Q: What does DD-r2SCAN give for Mg on Sn's site in rutile SnO2 (P42/mnm) (net spin 2 μB at charge 0 and 1 μB at charge -1) (remark: the carrier changes its orbital on the way; from an extrapolated curve; such barriers missed their lab check, and real ones can be far lower)?
A: The classical barrier for electron capture at charge state 0 (configuration-coordinate diagram) is 0.17 eV and the classical hole-capture energy barrier from the crossing of the configuration-coordinate curves, initial charge -1 is 0.03 eV.

Q: What does ωB97M-V/SMD//B3LYP-D4 give for the aqueous-phase oxidation of Si(OH)2F-GeH3 (a cluster representing SiGe) at the Si-Ge bond by the HO2⁻ ion (3 further explicit waters, etchant at 1 mol/L, multistep oxidation) (remark: this method missed its lab check)?
A: The relative Gibbs energy of the pre-reactive complex (25 °C, separated reactants as zero) is -19.9 kJ mol⁻¹, the free energy ΔG of the reaction intermediate referenced to infinitely separated reactants (adduct, 25 °C) is -27.7 kJ mol⁻¹, the ΔG(TS2) vs. separated reactants (Ge–O forming, Si–Ge and O–O breaking, 25 °C) is 4.6 kJ mol⁻¹ and the Gibbs free energy of the product complex relative to the separated reactants at 25 °C is -483.5 kJ mol⁻¹.

Q: What does PBEsol on rescaled r2SCAN geometries give for a freestanding 0.84-nm-thick (100)-oriented thin film of ScAl (Pm-3m) (5 atomic layers, both faces Al-terminated) (remark: this method missed its lab check on elements' work functions)?
A: The work function is 3.87 eV.

Q: What does binary-encounter-Bethe (BEB) theory on G0W0 levels//ωB97X-D3(BJ) give for gaseous AlEtCl (name: chloro(ethyl)aluminium) (remark: not checked against measurements)?
A: The position of the maximum in the electron ionisation cross-section is 64 eV.

Task: estimate the r2SCAN+rVV10 result for the reaction La-O + H2 → La-H + H-O of one molecule with one La-O bond in LaAlO3 (amorphous) (at one 2.79 Å bond picked for a low transition state, with the attacked La bonded to 6 O, and the leaving O to 4 La at angles of 87°, 127° and 130° to the bond) (remark: a learned potential made the glass; the attacked bond doesn't fully break).
Answer: ZPE correction to the barrier measured from the separated reactants (free gas and empty glass) 0.14 eV

Q: What does DFT (r2SCAN) give for an O atom (bonded to 2 In and 2 Zn; 3.32 Å from the defect) at an O vacancy (charge +2; the missing O was bonded to 2 In and 1 Zn; nearest metals Zn at 2.1 Å, In at 2.4 Å, In at 2.8 Å, Zn at 3.1 Å and Zn at 3.1 Å) in amorphous In-Ga-Zn oxide (In:Ga:Zn = 2:1:3) (remark: not checked against measurements; a learned potential made the glass; includes a lasting rearrangement of the glass; without the cell's charged background, about 0.2 eV higher per unit of positive charge; with the core hole its sign may differ)?
A: The O 1s BE shift (initial state only) vs. mean O BE of the defect-free film is 0.01 eV and the initial-state O 1s core-level shift (CLS) from the same atom's binding energy in the pristine structure is -0.01 eV.

Q: What does LDA + Kubo-Greenwood on PBEsol geometries give for randomly located oxygen interstitial defects (O_i) in vanadium disilicide (P6222) (5.8 per 100 lattice sites, begun with parallel moments, atoms at rest, averaged over directions, two spin channels in parallel) (remark: not checked against measurements; spin mixing could raise it; the host has few or slow carriers, so it may be off severalfold; the interstitials may not be on their most stable site; another site could change it twofold or more; not fully relaxed)?
A: The residual (zero-temperature) resistivity is 197 μΩ cm and the ρ_res/c (c = defect concentration) is 34 μΩ cm per % of sites.

Q: What does TASK on r2SCAN geometries give for the F-43m SiGe host with nitrogen incorporated at 0.926% of the germanium lattice positions (2.2×10²⁰ cm⁻³) (ordered alloy, periodic array of neutral dopants, at the undoped r2SCAN lattice, site symmetry 3m, no spin-orbit coupling) (remark: not checked against measurements)?
A: The total spin moment per impurity is 1 μB, the spin magnetic moment at the N site is 0.05 μB and the magnetic moment on the nearest neighbors of N is 0.29 μB.

Task: estimate the r2SCAN ΔSCF on r2SCAN+rVV10 geometries result for a Cl atom (in Cl3Hf; bonded to Hf; one of 3 alike) of reacted HfCl4 (split into Cl3Hf (on F) and Cl (on Al)) on fluorinated α-Al2O3(1-102) (8.2 nm⁻² terminal F, 8.2 nm⁻² bridging F) (coverage 0.82 per nm²) (remark: its lab check passed, but had no case like this; the surface is metastable, as it has a lower form; other products may be lower).
Answer: binding energy Eb of the chlorine 2p3/2 level with respect to the vacuum level of the surface without adsorbates (calibrated to one measured line) 207.48 eV

Q: What does DFT (r2SCAN) give for cation–anion codoped Pca2₁ HfO2 (Sc on 3.12% of cation sites, H on 1.56% of anion sites) (stress-free, one quasi-random Hf31ScO63H cell, lowest unconstrained path found for polarization reversal in 32 formula units) (remark: not checked against measurements)?
A: The polarization switching barrier is 63.8 meV per formula unit.

Task: estimate the DD-r2SCAN result for Ga substituting for Mg adjacent to Ti substituting for Mg in periclase (magnesium monoxide) (in its lowest form at each charge) (remark: not checked against measurements).
Answer: trap level Et − Ev (+/-) 7.07 eV, pressure coefficient of the energy separation from the VBM up to the (+1/-1) level 40 meV/GPa and pressure coefficient of the energy separation from the (+1/-1) level up to the CBM 25 meV/GPa

Task: estimate the r2SCAN-D4/SMD//B3LYP-D4 result for the aqueous-phase oxidation of SiF3-Ge(SiH3)3 (a cluster representing SiGe) at the Si-Ge bond by the HO2⁻ ion (3 further explicit waters, etchant at 1 mol/L, multistep oxidation) (remark: this method missed its lab check).
Answer: relative Gibbs energy of the pre-reactive complex (25 °C, separated reactants as zero) 18.1 kJ mol⁻¹, free energy ΔG of the reaction intermediate referenced to infinitely separated reactants (adduct, 25 °C) -64.0 kJ mol⁻¹, Gibbs free energy of TS2 (Ge–O bond formation, Si–Ge and O–O bond cleavage, H transfer) relative to the separated reactants at 25 °C -68.8 kJ mol⁻¹ and Gibbs free energy of the product complex relative to the separated reactants at 25 °C -497.8 kJ mol⁻¹